{"compound": "ruthenium (Ru)", "space_group": "P63/mmc", "system": "ordered substitutional alloy with Ti occupying 1/16 of the Ru sites, neutral Ru15Ti supercell, space group P-6m2, uniaxial tension along [0001], all other stress components relaxed", "method": "r2SCAN", "remark": "not checked against measurements; run without spin, though a magnetic state lies lower at the highest stress; earlier instabilities weren't tested; the pure host has one before its peak", "ideal strength in tension (first peak of the true stress vs. strain curve) [GPa]": 36.7, "critical engineering strain ε_c at peak tensile stress [%]": 12.5, "relative change in theoretical tensile strength σ_th vs. the pure host [%]": -19.4}
{"compound": "PtAl2", "space_group": "Fm-3m", "system": "fluorite-type structure, under a constant hydrostatic pressure of 4 GPa, in tension along [111], other stresses relaxed, stress and strain counted from the hydrostatic state", "method": "r2SCAN", "remark": "not checked against measurements; in r2SCAN an instability sets in before the peak", "ideal strength in tension (first peak of the true stress vs. strain curve) [GPa]": 22.1, "critical engineering strain ε_c at peak tensile stress [%]": 33.8}
{"compound": "aluminum nitride (AlN)", "space_group": "P63mc", "system": "ordered substitutional alloy with Sn occupying 1/8 of the Al sites, wurtzite structure, neutral Al7SnN8 supercell, space group Cm, uniaxial tension along [0001], all other stress components relaxed", "method": "r2SCAN", "remark": "not checked against measurements; the cell distorts with no load, and only one orientation of that was followed; earlier instabilities weren't tested", "ideal strength in tension (first peak of the true stress vs. strain curve) [GPa]": 29.5, "critical engineering strain ε_c at peak tensile stress [%]": 11.9, "relative change in theoretical tensile strength σ_th vs. the pure host [%]": -31.0}
{"compound": "intermetallic Mo3Al", "space_group": "Pm-3n", "system": "Cr3Si-type crystal, [100] tensile test, cell otherwise free to relax", "method": "RPBE", "remark": "the same calculation in r2SCAN missed its lab check; in r2SCAN an instability sets in before the peak", "ideal strength in tension (first peak of the true stress vs. strain curve) [GPa]": 36.6}
{"compound": "Σ5 (310)[001] symmetric tilt boundary in fcc Cu containing interstitial N", "system": "GB area per N atom 0.20 nm², pulled perpendicular to the GB at 0 K with Poisson contraction suppressed, GBs spaced 12 Å apart in a 40-site bicrystal of minimum transverse size 3.6 Å", "method": "r2SCAN", "remark": "not checked against measurements; usually a few % past an instability", "ideal tensile strength (ITS, max. normal stress) [GPa]": 12.7}
{"compound": "molybdenum (Mo)", "space_group": "Im-3m", "system": "ordered substitutional alloy with Nb occupying 1/16 of the Mo sites, neutral Mo15Nb supercell, space group Pm-3m, uniaxial tension along [100], transverse stresses relaxed", "method": "PBEsol", "remark": "not checked against measurements; earlier instabilities weren't tested", "ideal strength in tension (first peak of the true stress vs. strain curve) [GPa]": 29.9, "critical engineering strain ε_c at peak tensile stress [%]": 12.5}
{"compound": "zirconium carbide (ZrC)", "space_group": "Fm-3m", "system": "tensile loading in the [110] direction, uniaxial stress state", "method": "r2SCAN", "remark": "this method missed its lab check; in r2SCAN an instability sets in before the peak", "ideal strength in tension (first peak of the true stress vs. strain curve) [GPa]": 54.2, "ideal strength to Young's modulus ratio": 0.134}
{"compound": "magnesium aluminate (MgAl2O4)", "space_group": "Fd-3m", "system": "spinel, uniaxial-stress tension along [110]", "method": "PBEsol", "remark": "the same calculation in r2SCAN missed its lab check; in r2SCAN an instability sets in before the peak", "ideal strength in tension (first peak of the true stress vs. strain curve) [GPa]": 30.5}
{"compound": "magnesium fluoride (MgF2)", "space_group": "P42/mnm", "system": "rutile structure, uniaxial tensile stress along [110]", "method": "HSE06 on r2SCAN geometries", "remark": "the same calculation in r2SCAN missed its lab check; in r2SCAN an instability sets in before the peak", "tensile σ_ideal (estimated at r2SCAN ε_peak) [GPa]": 13.5}
{"compound": "WS2", "space_group": "P63/mmc", "system": "2H polytype, in tension along [10-10], other stresses relaxed", "method": "HSE06 on r2SCAN+rVV10 geometries", "remark": "the same calculation in r2SCAN+rVV10 missed its lab check", "intrinsic tensile strength (estimate at the r2SCAN+rVV10 peak-stress strain) [GPa]": 29.5}
{"compound": "W", "space_group": "Im-3m", "system": "ordered alloy with Rh on 1 of 16 W sites, neutral W15Rh cell of symmetry Pm-3m, in tension along [100], other stresses relaxed", "method": "RPBE", "remark": "not checked against measurements; earlier instabilities weren't tested", "ideal strength in tension (first peak of the true stress vs. strain curve) [GPa]": 21.5, "critical engineering strain ε_c at peak tensile stress [%]": 12.5, "relative change in theoretical tensile strength σ_th vs. the pure host [%]": -21.4}
{"compound": "(103)[010] symmetric tilt grain boundary in C11b MoSi2", "system": "mode I loading normal to the GB, 0 K, lateral lattice clamped, bicrystal with 36 sites, narrowest span 3.2 Å, interboundary distance 12 Å, 450 eV cutoff", "method": "PBEsol", "remark": "not checked against measurements; usually a few % past an instability", "ideal tensile strength (ITS, max. normal stress) [GPa]": 34.3}